Simulation summary

[r²SCAN+rVV10] monoclinic MnSb4Se7 in C2/m, monoclinic: Mn spin moment magnitude (with SOC) = 4.31 μ_B
[DFT-r2SCAN] triclinic K3Mo4O13F·3H2O in P-1, triclinic: number of electrons in occupied 3p states per K atom = 6.0, occupied K 3p band center relative to the valence band maximum = -10.42 eV, number of electrons in occupied 4d states per Mo atom = 3.4, occupied Mo 4d band center relative to the valence band maximum = -3.58 eV, number of electrons in occupied 2p states per O atom = 4.8, occupied O 2p band center relative to the valence band maximum = -1.97 eV
[DFT-HSE06] monoclinic C15H17N3O2 in P2_1, monoclinic: theoretical smallest direct gap = 4.29 eV, theoretical band gap with SOC = 4.29 eV
[DFT-r2SCAN] tetragonal CuSc2Zn in P4/mmm, tetragonal: density of states at the Fermi level = 0.65 per eV per atom
[DFT-r2SCAN] monoclinic C4Hf5Ta in C2/m, monoclinic: elastic constant C11 = 395 GPa, elastic constant C12 = 96.9 GPa, elastic constant C13 = 115 GPa, elastic constant C22 = 412 GPa, elastic constant C23 = 95.3 GPa, elastic constant C33 = 332 GPa
[DFT-r2SCAN] rhombohedral Li3SbSe3 in R3c, rhombohedral: electric field gradient Vzz at Li = -0.065 ×10²¹ V/m², EFG asymmetry parameter η at the Li site = 0.91, absolute value of the nuclear quadrupole coupling constant of lithium = 0.063 MHz, highest ν_NQR(Li) = 0.036 MHz, electric field gradient Vzz at Sb = -22.9 ×10²¹ V/m², EFG asymmetry parameter η at the Sb site = 0.00
[DFT-r2SCAN] CuAs2Te in C2/m: elastic constant C44 = 29.3 GPa, elastic constant C55 = 45.4 GPa, elastic constant C66 = 36.6 GPa, elastic constant C15 = 25.0 GPa, elastic constant C25 = -5.7 GPa, elastic constant C35 = 9.1 GPa
[DFT-r2SCAN] cubic yttrium oxyfluoride in F-43m, cubic: elastic constant C11 = 303 GPa, elastic constant C12 = 81.7 GPa, elastic constant C44 = 56.2 GPa